Computed values

r²SCAN+rVV10 gives indium arsenide (P4<sub>2</sub>/mnm, tetragonal) a mass per unit volume of 5.31 g/cc, a formation energy with respect to competing phases of 78 meV per atom and an E<sub>coh</sub> of 3.14 eV atom⁻¹. Experimentally, InAs (F-43m) has a density of 5.672 g/cm³ (single crystal, 293 K) and a cohesive energy of 3.1 eV per atom (298 K).